r²SCAN run on intermetallic SrMg8Ag4 (I4/mmm) finished: volume = 22 Å³/atom
HSE06 with spin-orbit coupling where it matters, over all directions run on Ag2BeSiTe4 (I-4), carriers: electrons finished: mean electron effective mass = 0.35 m_e
r²SCAN run on BiPdS (bismuth palladium sulfide) (P213), (210) surface finished: work function = 4.6 eV
r²SCAN run on NiPtGe2 (nickel platinum germanide) (P21/m), (001) surface, without spin polarization finished: surface energy = 1.4 J/m2
r²SCAN+U run on Gd2WO6 (gadolinium tungsten oxide) (P212121) (remark: the magnetic order is undecided) finished: largest atomic moment = 6.87 μB, magnetisation = 0.00 T, lead of parallel spins over the best other order = -1 meV per magnetic atom
r²SCAN run on intermetallic LaCuIn4 (Cmcm) finished: formation energy = -0.4 eV/atom
r²SCAN run on intermetallic Ba2Rh2Sn (C2/c) finished: formation energy = -0.5 eV/atom
r²SCAN+rVV10 run on BaCaBi3 (Pnna) finished: density = 7.66 g/cm³, energy above competing phases = 12 meV/atom, cohesive energy = 3.26 eV/atom, states at Fermi level = 0.24 per eV per atom
r²SCAN run on CaLaPd4Si4 (calcium lanthanum palladium silicide) (P4/mmm), (102) surface finished: work function = 3.5 eV
r²SCAN run on ScU4N5 (scandium uranium nitride) (R-3m) finished: bulk modulus = 188 GPa
r²SCAN run on PdGe2Si21O48 (C2) (remark: the magnetic order is undecided) finished: net magnetic moment = 0.0 μB/atom
a hydrogen-like model (on r²SCAN's band mass) run on SnTaO3 (tin tantalum oxide) (C2), Mg interstitial defect (remark: a hydrogen-like estimate) finished: defect's donor level, below the conduction-band bottom = 0.00 eV, defect's deepest level, from the nearer band edge = 0.00 eV
the study of doping limits (r²SCAN, against HSE06's band edges) run on Cu2CdGeTe2S2 (C2) finished: n-type doping limit below the conduction-band bottom = 0.408 eV, p-type doping limit above the valence-band top = 0.00 eV
r²SCAN run on EuNb8O14 (europium niobium oxide) (Pbam) (remark: the magnetic order is undecided) finished: largest atomic moment = 6.72 μB, magnetisation = 0.29 T, size of the spin polarisation at Fermi level = 64 %, lead of parallel spins over the best other order = 0.0 meV per magnetic atom
r²SCAN+rVV10 run on KCaAsO4 (R-3) finished: bulk modulus = 57 GPa
r²SCAN+DMFT at 600 K with a fixed double counting, paramagnetic run on intermetallic Th6MnTl2 (P-62m), double counting: fixed, kelvin: 600 finished: paramagnet's gap by DMFT = 0.0 eV, mass enhancement by DMFT = 1.18, electronic heat capacity coefficient γ by DMFT, per formula unit = 27.2 mJ/(mol K²), paramagnet's largest lasting local moment along one axis by DMFT = 0.65 μB, largest instantaneous local moment along one axis by DMFT = 2.11 μB
r²SCAN+rVV10 run on ZnBeO2 (zinc beryllium oxide) (I-42d), (110) surface finished: semilocal electron affinity = 3.31 eV, semilocal ionisation energy = 6.66 eV
r²SCAN+rVV10 run on EuNi4As2 (europium nickel arsenide) (P42/mnm) finished: elongation of the equilibrium shape = 1.02, flatness of the equilibrium shape = 1, mean surface energy of the equilibrium shape = 1.531 J/m², formation energy of a 5 nm particle = -0.396 eV per atom, sphericity of the equilibrium shape = 0.96
r²SCAN+rVV10 run on Ag16Be8Sn8CTe32 (P1), without spin polarization finished: volume = 29 Å³/atom
r²SCAN run on Na2Te2O5 (C2/c) finished: shear modulus = 20 GPa, Young's modulus = 50 GPa
HSE run on AlNbO4 (aluminum niobium oxide) (I41md) finished: net magnetic moment = 0.0 μB/atom
r²SCAN+rVV10 run on Ba2Be2P3 (C2/m) finished: formation energy = -0.9 eV/atom
r²SCAN run on CoNiAs (Amm2) finished: shear modulus = 52 GPa, Young's modulus = 141 GPa
r²SCAN run on SrRh2B2 (Fddd), interstitial S finished: binding energy of one added S atom = -1.27 eV, volume that one added S atom takes up = 14.2 Å³, change of the cell's net moment with one S atom added = 0.00 μB